Calculations on orthorhombic MgEuH4 in Cmc2_1 with HSE yield a calculated E_gap of 1.55 eV. With HSE, we obtain for monoclinic RhLa4Te3 in P2/c a calculated E_gap of 0.00 eV.